r²SCAN + spin-orbit coupling predicts that MgAl2O4 [Cmcm] has a SOC-corrected r2SCAN band gap of 6.17 eV.
r²SCAN + spin-orbit coupling predicts that Ba4BiAsBr2 [P2/m] has a SOC-corrected r2SCAN band gap of 0.68 eV.
r²SCAN + spin-orbit coupling gives C8H8N2S [P-1] a SOC-corrected r2SCAN band gap of 2.29 eV.
r²SCAN + spin-orbit coupling gives C12H22N10O8 [P-1] a SOC-corrected r2SCAN band gap of 2.12 eV.
r²SCAN + spin-orbit coupling gives Pb2SnCl6 [P4_2/mnm] a SOC-corrected r2SCAN band gap of 2.23 eV.
r²SCAN + spin-orbit coupling predicts that C9H17B9FeO2 [P-1] has a SOC-corrected r2SCAN band gap of 2.63 eV.
r²SCAN + spin-orbit coupling gives Cs2CaHgCl6 [Fm-3m] a SOC-corrected r2SCAN band gap of 3.19 eV.
r²SCAN + spin-orbit coupling gives C7H5ClN2O [P2_1/c] a SOC-corrected r2SCAN band gap of 3.45 eV.
r²SCAN + spin-orbit coupling gives C16H11OCl [P1] a SOC-corrected r2SCAN band gap of 2.35 eV.
r²SCAN + spin-orbit coupling predicts that Ba4CuInS6 [P21/c] has a SOC-corrected r2SCAN band gap of 1.69 eV.
r²SCAN + spin-orbit coupling gives CaAc2H8 [Immm] a SOC-corrected r2SCAN band gap of 1.97 eV.
r²SCAN + spin-orbit coupling gives Ac2O(CN2)2 [C2/c] a SOC-corrected r2SCAN band gap of 4.01 eV.
r²SCAN + spin-orbit coupling predicts that Cs4RbF5 [I4/m] has a SOC-corrected r2SCAN band gap of 6.11 eV.
r²SCAN + spin-orbit coupling predicts that Cs2TlIrCl6 [Fm-3m] has a SOC-corrected r2SCAN band gap of 1.72 eV.
r²SCAN + spin-orbit coupling gives KTl3Br4 [Cmmm] a SOC-corrected r2SCAN band gap of 2.24 eV.
r²SCAN + spin-orbit coupling gives TlScGeSe3 [P2_1/m] a SOC-corrected r2SCAN band gap of 1.02 eV.
r²SCAN + spin-orbit coupling predicts that PbBeSiO4 [Cm] has a SOC-corrected r2SCAN band gap of 4.07 eV.
r²SCAN + spin-orbit coupling gives TiSe3 [P2_1/m] a SOC-corrected r2SCAN band gap of 0.14 eV.
r²SCAN + spin-orbit coupling predicts that C13H7F4N [P2_1] has a SOC-corrected r2SCAN band gap of 2.32 eV.
r²SCAN + spin-orbit coupling predicts that grossular (Ca3Al2Si3O12) has a SOC-corrected r2SCAN band gap of 5.87 eV.
r²SCAN + spin-orbit coupling gives CdBeS2 [Pna21] a SOC-corrected r2SCAN band gap of 3.03 eV.
r²SCAN + spin-orbit coupling gives KC2N3 [P2_1/c] a SOC-corrected r2SCAN band gap of 4.18 eV.
r²SCAN + spin-orbit coupling predicts that Li2Sr5Cl12 [C2/m] has a SOC-corrected r2SCAN band gap of 5.53 eV.
r²SCAN + spin-orbit coupling gives LiGaSi2O6 [C2/c] a SOC-corrected r2SCAN band gap of 5.39 eV.